First-principles data

gaseous Ti(allyl)Cl3, name: (allyl)trichlorotitanium by binary-encounter-Bethe (BEB) theory on G0W0 levels//ωB97X-D3(BJ) (remark: not checked against measurements) -> peak electron-impact TICS 21.7 Å², electron energy at the ionization cross section maximum 70 eV
gaseous RuCl(CO)3, name: tricarbonylchlororuthenium by binary-encounter-Bethe (BEB) theory on G0W0 levels//ωB97X-D3(BJ) (remark: not checked against measurements) -> peak electron-impact TICS 18.2 Å², electron energy at the ionization cross section maximum 82 eV
gaseous SnCl2(NH2), name: amidodichlorotin by binary-encounter-Bethe (BEB) theory on Hartree-Fock orbitals with an ωB97M-V threshold (remark: this method missed its lab check) -> peak electron-impact TICS 12.2 Å²
gaseous C2F4, name: tetrafluoroethylene by binary-encounter-Bethe (BEB) theory on G0W0 levels//ωB97X-D3(BJ) (remark: this method missed its lab check) -> peak electron-impact TICS 7.78 Å²
gaseous CoClBr2, name: dibromochlorocobalt by binary-encounter-Bethe (BEB) theory on G0W0 levels//ωB97X-D3(BJ) (remark: not checked against measurements) -> peak electron-impact TICS 14.3 Å², electron energy at the ionization cross section maximum 72 eV
gaseous SiMe2Br2, name: dibromodimethylsilane by binary-encounter-Bethe (BEB) theory on Hartree-Fock orbitals with an ωB97M-V threshold (remark: this method missed its lab check) -> peak electron-impact TICS 16.2 Å²
gaseous Pt(O2CH), name: (formato)platinum by binary-encounter-Bethe (BEB) theory on G0W0 levels//ωB97X-D3(BJ) (remark: not checked against measurements) -> peak electron-impact TICS 13.1 Å², electron energy at the ionization cross section maximum 80 eV
gaseous Zn(allyl)2, name: bis(allyl)zinc by binary-encounter-Bethe (BEB) theory on G0W0 levels//ωB97X-D3(BJ) (remark: this method missed its lab check) -> peak electron-impact TICS 19.5 Å²
gaseous HNEt2, name: diethylamine by binary-encounter-Bethe (BEB) theory on G0W0 levels//ωB97X-D3(BJ) (remark: this method missed its lab check) -> peak electron-impact TICS 14.6 Å²
gaseous SiH2Me2, name: dimethylsilane by binary-encounter-Bethe (BEB) theory on Hartree-Fock orbitals with an ωB97M-V threshold (remark: this method missed its lab check) -> peak electron-impact TICS 9.81 Å²
gaseous CH2FCF2, name: 1,1,2-trifluoroethyl radical by binary-encounter-Bethe (BEB) theory on G0W0 levels//ωB97X-D3(BJ) (remark: this method missed its lab check) -> peak electron-impact TICS 7.57 Å²
gaseous RhH3, name: rhodium trihydride by binary-encounter-Bethe (BEB) theory on G0W0 levels//ωB97X-D3(BJ) (remark: not checked against measurements) -> peak electron-impact TICS 8.48 Å², electron energy at the ionization cross section maximum 70 eV
gaseous ZrCpF3, name: (cyclopentadienyl)trifluorozirconium by binary-encounter-Bethe (BEB) theory on G0W0 levels//ωB97X-D3(BJ) (remark: not checked against measurements) -> peak electron-impact TICS 18.2 Å², electron energy at the ionization cross section maximum 89 eV
gaseous MgCpCl, name: chloro(cyclopentadienyl)magnesium by binary-encounter-Bethe (BEB) theory on Hartree-Fock orbitals with an ωB97M-V threshold (remark: this method missed its lab check) -> peak electron-impact TICS 16.0 Å²
gaseous SnH2(NMe2)2, name: bis(dimethylamido)dihydridotin by binary-encounter-Bethe (BEB) theory on G0W0 levels//ωB97X-D3(BJ) (remark: this method missed its lab check) -> peak electron-impact TICS 22.4 Å²
gaseous GeCl2(OMe2), name: dichloro(dimethyl ether)germanium by binary-encounter-Bethe (BEB) theory on G0W0 levels//ωB97X-D3(BJ) (remark: this method missed its lab check) -> peak electron-impact TICS 18.6 Å²
gaseous SnF4(PMe3), name: tetrafluoro(trimethylphosphine)tin by binary-encounter-Bethe (BEB) theory on Hartree-Fock orbitals with an ωB97M-V threshold (remark: this method missed its lab check) -> peak electron-impact TICS 16.7 Å²
gaseous Sc(OH), name: hydroxoscandium by binary-encounter-Bethe (BEB) theory on G0W0 levels//ωB97X-D3(BJ) (remark: not checked against measurements; spin-contaminated) -> peak electron-impact TICS 7.40 Å², electron energy at the ionization cross section maximum 60 eV
gaseous SnCl3(OCH2CF3), name: trichloro(2,2,2-trifluoroethoxo)tin by binary-encounter-Bethe (BEB) theory on G0W0 levels//ωB97X-D3(BJ) (remark: this method missed its lab check) -> peak electron-impact TICS 21.3 Å²
gaseous WF5(NCO), name: pentafluoro(isocyanato)tungsten by binary-encounter-Bethe (BEB) theory on G0W0 levels//ωB97X-D3(BJ) (remark: not checked against measurements) -> peak electron-impact TICS 14.0 Å², electron energy at the ionization cross section maximum 110 eV
gaseous InCl2(OSiMe3), name: dichloro(trimethylsiloxo)indium by binary-encounter-Bethe (BEB) theory on Hartree-Fock orbitals with an ωB97M-V threshold (remark: this method missed its lab check) -> peak electron-impact TICS 22.2 Å²
gaseous Sc(NH2)3, name: triamidoscandium by binary-encounter-Bethe (BEB) theory on G0W0 levels//ωB97X-D3(BJ) (remark: not checked against measurements) -> peak electron-impact TICS 13.1 Å², electron energy at the ionization cross section maximum 74 eV
gaseous CoF2, name: cobalt difluoride by binary-encounter-Bethe (BEB) theory on G0W0 levels//ωB97X-D3(BJ) (remark: not checked against measurements) -> peak electron-impact TICS 5.96 Å², electron energy at the ionization cross section maximum 122 eV
gaseous GeMe3(tBu), name: (tert-butyl)trimethylgermane by binary-encounter-Bethe (BEB) theory on Hartree-Fock orbitals with an ωB97M-V threshold (remark: this method missed its lab check) -> peak electron-impact TICS 22.9 Å²
gaseous ZnMe(SiH3), name: methyl(silyl)zinc by binary-encounter-Bethe (BEB) theory on G0W0 levels//ωB97X-D3(BJ) (remark: this method missed its lab check) -> peak electron-impact TICS 11.1 Å²
gaseous TeO2Br2, name: dibromodioxotellurium by binary-encounter-Bethe (BEB) theory on G0W0 levels//ωB97X-D3(BJ) (remark: this method missed its lab check) -> peak electron-impact TICS 14.6 Å²
gaseous Ge(vinyl)2, name: divinylgermanium by binary-encounter-Bethe (BEB) theory on Hartree-Fock orbitals with an ωB97M-V threshold (remark: this method missed its lab check) -> peak electron-impact TICS 13.6 Å²
gaseous TiH3, name: titanium trihydride by binary-encounter-Bethe (BEB) theory on G0W0 levels//ωB97X-D3(BJ) (remark: not checked against measurements) -> peak electron-impact TICS 5.64 Å², electron energy at the ionization cross section maximum 66 eV
gaseous HfH3, name: hafnium trihydride by binary-encounter-Bethe (BEB) theory on G0W0 levels//ωB97X-D3(BJ) (remark: not checked against measurements) -> peak electron-impact TICS 7.15 Å², electron energy at the ionization cross section maximum 55 eV
gaseous ScCl2(SMe), name: dichloro(methanethiolato)scandium by binary-encounter-Bethe (BEB) theory on G0W0 levels//ωB97X-D3(BJ) (remark: not checked against measurements) -> peak electron-impact TICS 17.6 Å², electron energy at the ionization cross section maximum 67 eV
gaseous TaCl3(NMe2), name: trichloro(dimethylamido)tantalum by binary-encounter-Bethe (BEB) theory on G0W0 levels//ωB97X-D3(BJ) (remark: not checked against measurements) -> peak electron-impact TICS 23.7 Å², electron energy at the ionization cross section maximum 70 eV
gaseous ScCp2(SiH3), name: bis(cyclopentadienyl)(silyl)scandium by binary-encounter-Bethe (BEB) theory on Hartree-Fock orbitals with an ωB97M-V threshold (remark: not checked against measurements) -> peak electron-impact TICS 29.3 Å², electron energy at the ionization cross section maximum 70 eV